Calculations on NaMoSe2 (space group P-1) (no spin) with r2SCAN yield a mass per unit volume of 5.80 g/cm³ and a cohesive energy of 3.80 eV per atom. Calculations on CoB2O3F2 (space group Cmc21) with r²SCAN+rVV10 yield a mass per unit volume of 3.61 g/cm³, a ΔE vs. competing phases of 6 meV per atom and a cohesive energy of 5.94 eV per atom. With r²SCAN+U, we obtain for Li2Fe3Mo3O8 (space group C2/m) a mass per unit volume of 5.87 g/cm³ and a ΔE vs. competing phases of 154 meV per atom. In the lab, MgF2 (P42/mnm) shows a density of 3.18 g/cm³ (Irtran 1). Calculations on MgF<sub>2</sub> (space group I4<sub>1</sub>/amd, tetragonal) with r²SCAN+D3 yield a mass per unit volume of 2.91 g/cm³. With PBE, we obtain for TaWB<sub>2</sub> (space group Pmmn, orthorhombic) a mass per unit volume of 14.71 g/cm³, a cohesive energy of 7.85 eV per atom and a DOS at E<sub>F</sub> of 0.33 per eV per atom. Calculations on P<sub>2</sub>NCl<sub>7</sub> (space group C2/m, monoclinic) with r²SCAN+D4 yield a mass per unit volume of 1.97 g/cm³. With r2SCAN, we obtain for CeMgSi<sub>2</sub>Te<sub>6</sub> (space group R3, rhombohedral) a mass per unit volume of 4.86 g/cm³ and a cohesive energy of 3.52 eV per atom. Calculations on MnGe<sub>4</sub>Te<sub>5</sub> (space group Cm, monoclinic) with r2SCAN yield a mass per unit volume of 6.05 g/cm³, a ΔE vs. competing phases of 56 meV per atom and a cohesive energy of 3.12 eV per atom. As measured, CaPdF4 (I4/mcm) has a density of 4.59 g/cm³ (KBrF4 type, pycnometry). With r²SCAN+rVV10, we obtain for CaPdF<sub>4</sub> (space group I4/mcm, tetragonal) a mass per unit volume of 4.66 g/cm³, a ΔE vs. competing phases of 12 meV per atom and a cohesive energy of 4.55 eV per atom. Calculations on Ce<sub>2</sub>Al<sub>3</sub>Sn<sub>3</sub> (space group Pmmm, orthorhombic) with r2SCAN yield a mass per unit volume of 6.36 g/cm³, a ΔE vs. competing phases of 60 meV per atom, a cohesive energy of 4.00 eV per atom and a DOS at E<sub>F</sub> of 0.90 per eV per atom. With r2SCAN, we obtain for LaCd<sub>3</sub>Bi<sub>3</sub> (space group P6<sub>3</sub>/mmc, hexagonal) a mass per unit volume of 7.70 g/cm³, a ΔE vs. competing phases of 50 meV per atom, a cohesive energy of 2.34 eV per atom and a DOS at E<sub>F</sub> of 0.02 per eV per atom. In experiments on Sr3SnO (Pm-3m), the density is 4.78 g/cm³ (perovskite type). With PBE, we obtain for antiperovskite Sr3SnO (space group Pm-3m) a mass per unit volume of 4.77 g/cm³, a ΔE vs. competing phases of -44 meV per atom, a cohesive energy of 3.73 eV per atom and a DOS at E<sub>F</sub> of 0.01 per eV per atom. Calculations on GdScB<sub>4</sub>C<sub>4</sub> (space group P4/m, tetragonal) with r2SCAN yield a mass per unit volume of 4.97 g/cm³, a ΔE vs. competing phases of 61 meV per atom, a cohesive energy of 6.79 eV per atom and a DOS at E<sub>F</sub> of 0.17 per eV per atom. With HSE06, we obtain for Li<sub>2</sub>CaGe (space group Pmmn, orthorhombic) a mass per unit volume of 2.50 g/cm³ and a ΔE vs. competing phases of -36 meV per atom. Experiment gives BaVS3 (hexagonal, P63/mmc) a density of 4.28 g/cm³ (X-ray diffraction). Calculations on BaVS3 (space group Cmc21) with r2SCAN yield a mass per unit volume of 4.05 g/cm³, a ΔE vs. competing phases of 15 meV per atom and a cohesive energy of 4.77 eV per atom. Calculations on TlBSe2 (space group C2/m) with PBE yield a mass per unit volume of 6.00 g/cm³, a ΔE vs. competing phases of 44 meV per atom and a cohesive energy of 3.60 eV per atom. Calculations on Mn(OH)<sub>3</sub> (space group P1, triclinic) with r²SCAN+U+rVV10 yield a mass per unit volume of 3.38 g/cm³ and a ΔE vs. competing phases of 29 meV per atom. Calculations on HfZrN<sub>3</sub> (space group C2/m, monoclinic) with r2SCAN yield a mass per unit volume of 8.78 g/cm³, a ΔE vs. competing phases of 178 meV per atom and a cohesive energy of 6.83 eV per atom. Calculations on Co2VSn (space group Fm-3m) with r2SCAN yield a mass per unit volume of 8.95 g/cm³, a ΔE vs. competing phases of -2 meV per atom, a cohesive energy of 4.43 eV per atom and a DOS at E<sub>F</sub> of 0.91 per eV per atom. With PBE, we obtain for NaTa<sub>3</sub>N<sub>5</sub> (space group Cmcm, orthorhombic) a mass per unit volume of 9.81 g/cm³, a ΔE vs. competing phases of 40 meV per atom, a cohesive energy of 6.72 eV per atom and a DOS at E<sub>F</sub> of 0.28 per eV per atom. Calculations on K2ThI6 (space group P-31m) with r²SCAN+rVV10 yield a mass per unit volume of 4.13 g/cm³, a ΔE vs. competing phases of 38 meV per atom and a cohesive energy of 3.40 eV per atom. With r2SCAN, we obtain for Na2La2(CN2)3(N3)2 (space group C2/m) a mass per unit volume of 3.09 g/cm³, a ΔE vs. competing phases of 49 meV per atom and a cohesive energy of 5.33 eV per atom. Calculations on SnSb2 (space group P-3m1) with r2SCAN yield a mass per unit volume of 6.91 g/cm³, a cohesive energy of 2.72 eV per atom and a DOS at E<sub>F</sub> of 0.51 per eV per atom. With PBE, we obtain for W<sub>12</sub>P<sub>7</sub> (space group P-6, hexagonal) a mass per unit volume of 14.48 g/cm³, a ΔE vs. competing phases of 170 meV per atom, a cohesive energy of 6.72 eV per atom and a DOS at E<sub>F</sub> of 0.50 per eV per atom. With r²SCAN+U, we obtain for Na2FeTeO6 (space group P1) a mass per unit volume of 4.41 g/cm³. Calculations on Ti<sub>2</sub>NbMo (space group F-43m, cubic) with PBE yield a mass per unit volume of 7.02 g/cm³, a ΔE vs. competing phases of 29 meV per atom, a cohesive energy of 5.98 eV per atom and a DOS at E<sub>F</sub> of 1.78 per eV per atom. With r²SCAN+U, we obtain for MgNiO<sub>2</sub> (space group P2/m, monoclinic) a mass per unit volume of 5.18 g/cm³ and a ΔE vs. competing phases of 8 meV per atom. Calculations on Ag2CdSiSe4 (space group I-42m) with r²SCAN+rVV10 yield a mass per unit volume of 5.52 g/cm³, a ΔE vs. competing phases of 30 meV per atom and a cohesive energy of 3.32 eV per atom. Calculations on Li<sub>2</sub>V<sub>2</sub>O<sub>5</sub>(SO<sub>4</sub>) (space group Cc, monoclinic) (no spin) with r²SCAN+U yield a mass per unit volume of 2.68 g/cm³. Calculations on Ag<sub>2</sub>BeBr<sub>4</sub> (space group I-42m, tetragonal) with r²SCAN+rVV10 yield a mass per unit volume of 4.60 g/cm³ and a ΔE vs. competing phases of 42 meV per atom. Calculations on Na<sub>4</sub>Hg<sub>3</sub>Ge (space group R-3m, rhombohedral) with r2SCAN yield a mass per unit volume of 7.11 g/cm³, a cohesive energy of 1.40 eV per atom and a DOS at E<sub>F</sub> of 0.28 per eV per atom. With r²SCAN+U, we obtain for Ba3VO3(BO3) (space group P21) a mass per unit volume of 5.26 g/cm³ and a ΔE vs. competing phases of 26 meV per atom.